DFT results

GaIn7P6As2 in P3m1, trigonal, substitutional Sn on the In site (SnIn) (site 7 of 7), 1-in-21 replacement by r2SCAN+rVV10+SOC (remark: doubtful) => substitution energy E_sub 1.15 eV
alpha-MoB2, substitutional N on the B site (NB), 1-in-16 replacement by r2SCAN+SOC => substitution energy E_sub 2.04 eV
AlFe8Ti3 in P3m1, trigonal, substitutional Mg on the Ti site (MgTi) (next to 1 Al, 12 Fe and 3 Ti), 1-in-9 replacement by DFT (r2SCAN) (remark: doubtful) => substitution energy E_sub 1.31 eV
Ti4Si2CN in P-3m1, Ga substituting for Si, 1 in 8 by MACE-MPA-0 (machine-learned potential) => substitution energy E_sub 0.12 eV
bridgmanite (MgSiO3) in Pnma, orthorhombic, substitutional Pb on the Mg site (PbMg), 1-in-8 replacement by DFT-PBEsol => substitution energy E_sub 6.46 eV
Ga5As4Sb in I-4, tetragonal, substitutional Cd on the Ga site (CdGa) (next to 4 As), 1-in-20 replacement by DFT (r2SCAN) (remark: doubtful) => substitution energy E_sub 0.93 eV
ZrTe5 in Cmcm, orthorhombic, substitutional Bi on the Zr site (BiZr), 1-in-6 replacement by r2SCAN+D3(BJ) (remark: doubtful) => substitution energy E_sub 4.00 eV
RuTa2 in P-3m1, trigonal, substitutional Au on the Ru site (AuRu), 1-in-12 replacement by DFT-PBEsol => substitution energy E_sub 1.56 eV